Crystal & Case & Functional & Remark & Result \\
\hline
a free-standing (001) film of 6 cation layers cut from polar orthorhombic (Pca21) HfO2 & polar axis c, at -1.5% biaxial strain, with 1 × (OH⁻ added on the positive face and H⁺ added on the negative face) per 25 Å² cell & one-shot HSE06 on r2SCAN+rVV10 orbitals and geometries & not checked against measurements; rough, as the bare film leaves this phase & total-energy change per pair of compensating surface charges, relative to the bare film, with H$_2$O consumed (negative if favored) -0.170 eV \\
a free-standing (001) film of 8 cation layers cut from polar orthorhombic (Pca21) ZrO2 & polar axis c, with 1 × (F⁻ added on the positive face and O replaced by F on the negative face) per 27 Å² cell & one-shot HSE06 on r2SCAN+rVV10 orbitals and geometries & not checked against measurements; rough, as the bare film leaves this phase & energy change relative to the clean slab per surface charge pair added, with HF uptake and H$_2$O release (negative if favourable) -1.278 eV \\